Calculated properties

At the LDA level, a sheet of TaMoSe4 (Pmmn) (2 layers) shows a WF of 5.74 eV.
At the LDA level, a thin (0001)-oriented layer of Mn-Ir compound Mn3Ir (about 8 Å thick, with Mg for the outermost Mn) shows a WF of 4.32 eV.
According to PBE+D3(BJ), an ultrathin sheet of HfSnS2Se2 (Pm) (2 layers) (remark: doubtful) has a WF of 5.83 eV.
At the RPBE level, a (11-20) slab of MoTiC2 (molybdenum titanium carbide) (P-6m2) (5.4 Å film) (remark: doubtful: the cells may differ in a second way, such as a distortion that only some of them made, so their differences needn't come from the stated change) shows a WF of 3.93 eV.
According to PBE, a (11-20) slab of Ti-Cu compound TiCu (P-6m2) (5.4 Å film) has a WF of 3.28 eV.
At the LDA level, the α-copper metavanadate (100) surface (13.3 Å film) shows a WF of 6.49 eV.
At the PBEsol level, a (001) film of TiSi2 (about 9 Å thick, with Hf for the outermost Ti) shows a WF of 3.68 eV.
At the PBE level, the SnGeSb2Te5 (010) surface (Cm) (9.2 Å film) shows a WF of 4.68 eV.
According to PBEsol, the δ-tungsten mononitride (11-20) surface (P-6m2) (5.7 Å film) has a WF of 4.54 eV. Experiment gives WN (phase not stated) a work function of 5 eV.
At the r2SCAN level, a (11-20) slab of WCr2P3 (tungsten chromium phosphide) (P-6m2) (4.7 Å film) (remark: doubtful) shows a WF of 4.92 eV.
At the r2SCAN level, a (110) film of CoSi2 (about 9 Å thick, with Ti for the outermost Si) shows a WF of 4.63 eV.
At the WC level, the (110) surface of Heusler ScCu2In (Fm-3m) (4.5 Å film) shows a WF of 3.99 eV.